monoclinic BiTeSe4 (10-2) surface [P2/m]; optB86b-vdW; electron work function: 5.16 eV
cubic Zr2TaGa (210) surface [Fm-3m]; DFT-r2SCAN; electron work function: 3.77 eV
orthorhombic ScNiAl (001) surface [Cmcm], no spin; DFT-r2SCAN; electron work function: 3.22 eV
Os2Al3 [I4/mmm], (001) surface; DFT-r2SCAN; electron work function: 3.22 eV
Fe2Co4Pt9Al [P4/mmm], (112) surface; DFT-r2SCAN; electron work function: 4.78 eV
FeCoNi2 [P4/mmm], (221) surface; DFT-r2SCAN; electron work function: 4.57 eV
trigonal In8Te (01-11) surface [P-3m1]; r2SCAN+rVV10; electron work function: 4.04 eV
VO2(B) [C2/m], (001) facet; DFT-r2SCAN; electron work function: 5.07 eV [experiment: VO2 (P21/c): work function = 4.81 eV]